We ran r2SCAN-D4/SMD//B3LYP-D4 with 12 explicit outer waters on the aqueous equilibrium [Co(NH3)(H2O)5]³⁺ ⇌ [Co(NH3)(OH)(H2O)4]²⁺ + H⁺ (remark: the same calculation in ωB97M-V/SMD missed its lab check; the method's mean absolute error on like measurements is 2.6 log units) and found that its pKa value at 25 °C is 1.5. When an O atom (neighbours Ga at 1.97 Å (which has 4 O), Ga at 1.99 Å (4 O), Ga at 2.02 Å (4 O), Zn at 2.20 Å (5 O); 2.43 Å from the defect) at an O vacancy (charge +2; the missing O was bonded to 1 Ga and 2 Zn; nearest metals Zn at 1.9 Å, Ga at 2.1 Å, Zn at 2.6 Å, Zn at 2.8 Å and Zn at 3.3 Å) in amorphous InGaZnO4 (1 eV broadening, energy scale calibrated to ZnO's measured peak) is calculated with r2SCAN with a full core hole (remark: such values missed their lab check; a learned potential made the glass), the O K-edge absorption onset at a cross section of 0.25 Mb is 532.47 eV, the center of gravity of the O K-edge absorption from 528 to 548 eV is 538.59 eV, the E_peak (O K-edge XAS, peak 1 of 3) is 533.8 eV, the O K-edge absorption peak energy (2nd of 3 peaks) is 539.4 eV and the hν at O K-edge XAS peak 3 of 3 is 543.5 eV. When the CHNH* fragmentation step giving CH* + NH* on a HfN(100) slab with an Hf/N mixed termination is calculated with RPBE//rev-vdW-DF2 (remark: not checked against measurements; the program warned about an electronic state), the ΔE of reaction with adsorbates at infinite separation is 1.02 eV. When CH3C(C)C(CH3)O/Ru(0001) is calculated with RPBE//rev-vdW-DF2 (remark: the same calculation in rev-vdW-DF2 missed its lab check), the formation energy taking CH4(g), H2O(g) and H2(g) as reference states is 5.39 eV. We ran PBEsol on r2SCAN geometries on atomic Zn incorporated interstitially in silicon-rich a-SiN:H ([H] = 13 at.%) (charge +1, Fermi level at mid-gap, mean over cells' lowest sites) (remark: not checked against measurements; the glass is a bond-switching model) and found that its solution energy referenced to bulk Zn is 2.11 eV and its solution energy relative to a free zinc atom is 0.53 eV. When the gas-phase EI fragmentation pathway YOBr + e⁻ → YO + Br⁺ + 2e⁻ is calculated with PBE0-D3(BJ)//ωB97X-D3(BJ) (remark: not checked against measurements), the thermochemical threshold at 0 K is 15.83 eV. When the (132) facet of cubic elemental rhodium in Fm-3m (unreconstructed, vicinal to (111)) is calculated with LDA on rescaled PBEsol geometries (remark: not checked against measurements), the surface energy is 3.15 J/m². When a Zn atom (bonded to 5 O; to 4 O without the defect; 3.62 Å from the defect) at an O vacancy holding one H (charge +1; as H on metal; the missing O was bonded to 1 In, 1 Ga and 1 Zn; nearest metals Ga at 1.8 Å, In at 2.1 Å, Zn at 2.5 Å, Ga at 2.8 Å and Zn at 3.4 Å) in amorphous In-Ga-Zn oxide (In:Ga:Zn = 1:2:1) is calculated with DFT-r2SCAN (remark: not checked against measurements; a learned potential made the glass; without the cell's charged background, about 0.2 eV higher per unit of positive charge; with the core hole its sign may differ), the Zn 1s binding energy shift in the initial-state approximation, relative to the Zn mean in the pristine film is -0.10 eV and the initial-state Zn 1s core-level shift (CLS) from the same atom's binding energy in the pristine structure is 0.19 eV. When the band of the O-H stretch of hydrogen-bonded OH bonded to two Hf (the 3rd highest in wavenumber of 3 such; one mode per cell) at the reacting site after the step (O)2HfCl2* + H2O → (O)2HfCl(OH)* + HCl (earlier: HfCl4 binds at O-H and loses Cl as HCl, then the grafted group loses Cl as HCl to another O-H) on hydroxylated monoclinic HfO2(-111), with 2.3 terminal OH and 2.3 bridging OH per nm² (1.3 nm² cell) is calculated with DFT-PBEsol (remark: the product may have lower forms), the mean bond distance of the stretching bonds is 1.032 angstrom. When the reaction Mg* + BCl3(g) → [1 B in Mg's place, with 1 Cl adsorbed]* + MgCl2(g) at a top Mg atom (originally bonded to 5 O) on bare (100) facet of MgO (1.41 nm² cell) is calculated with HSE06-D3(BJ)//r2SCAN+rVV10 (remark: not checked against measurements), the conversion reaction energy is 0.86 eV. When the recoil ejection of SiCl from the surface of clean Si(100)-p(2×2) buckled-dimer surface after addition of 6.8 Cl atoms per nm² (kick along the outward normal to the group SiCl as a whole, which has 3 Si-Si bonds to the surface and whose Si lies 1.94 Å below the highest atom, 1.18 nm² cell at 0 K, one trajectory after a recoil of 9.526 eV) is calculated with r2SCAN molecular dynamics, the net restoring force F acting on the recoiling SiCl at 120.14 fs is 0.69 eV/Å and the net restoring force F acting on the recoiling SiCl at 153.33 fs is 0.34 eV/Å. We ran RPBE//rev-vdW-DF2 on the (101) surface of MoSi2 in I4/mmm (outer planes as cut: Mo/Si/Si/Mo at depths of 0.0/1.0/2.0/3.0 Å, axes: 3.2 × 3.2 × 7.9 Å) (remark: not checked against measurements) and found that its vacuum work function is 3.38 eV. In the lab, MoSi2 (I4/mmm) shows a work function of 4.73 eV. When the cleavage of the Zn–O bond in the Zn(OH)(H2O)2–OZn(OH)(H2O)2 cluster (a model of In, Ga, Zn or Sn oxide, e.g. IGZO or ITO) by aqueous H2PO4⁻ (3 further explicit waters, etchant at 1 mol/L, a path on which the metal first binds the new group) is calculated with PBE0-D3(BJ)/SMD//B3LYP-D4 (remark: this method missed its lab check; includes the metal's uptake of water; the metal may hold too few waters; forms with a further bridge, which can be much lower, were left out), the relative Gibbs energy of the pre-reactive complex (25 °C, separated reactants as zero) is -35.0 kJ mol⁻¹, the first transition-state free energy referenced to the reactants at infinite separation (zinc–oxygen bond formation, 25 °C) is -20.6 kJ mol⁻¹, the free energy of intermediate 1 (bond not yet cleaved, new ligand other than water bound to the metal) at 25 °C with respect to the separated reactants is -44.5 kJ mol⁻¹, the second-intermediate free energy referenced to the free reactants (bond not yet broken, entering group other than water bonded to the metal, 25 °C) is -38.3 kJ mol⁻¹, the Gibbs free energy of TS3 (Zn-O bond cleavage) relative to the separated reactants at 25 °C is -17.3 kJ mol⁻¹ and the free energy of the product complex with respect to the isolated reactants at 25 °C is -43.7 kJ mol⁻¹. When the reaction CNH2* → NH2* + C* on Ni/Si-terminated NiSi(010) (axes b < a < c) is calculated with RPBE//rev-vdW-DF2, the Ea from the adsorbed reactant is 0.99 eV. We ran transition-state theory on optB88-vdW//r2SCAN+rVV10 on the reaction O-H* + RuCpEt(CO)2 → O-Ru(C5H5)(CO)2* + C2H6 (RuCpEt(CO)2 = dicarbonyl(cyclopentadienyl)(ethyl)ruthenium) at a full inhibitor layer of acetic acid (bound by AcOH + OH* → C2H3O2* + H2O; 0.7 per nm²) on methyl-functionalized amorphous SiO2 (model of SiOCH) with 2.8 Si-CH3/nm² and 1.4 OH/nm² (1.45 nm² cell, gas at 10 Pa) (remark: not checked against measurements; one patch of a glass that a learned potential made; the slab may have a lower form; with estimated vibrations) and found that its base-10 logarithm of the unimolecular rate constant from the adsorbed state in s⁻¹ at 250 °C is -7.5. We ran rev-vdW-DF2 on r2SCAN+rVV10 geometries on single Cr atom on freestanding 1T-ZrS2 monolayer with two S vacancies at nearest sites on opposite faces (remark: the same calculation in r2SCAN+rVV10 missed its lab check; the empty opening is metastable) and found that its E_ads at the most favorable site, referenced to the isolated atom, positive for binding is 2.80 eV, its relative energy of the permeation transition state (reference: isolated atom) is -1.75 eV, its energy at the most stable site relative to an adatom on the pristine sheet is 0.21 eV and its energy change from an adatom on the pristine sheet to the transition state for crossing the sheet is 1.26 eV.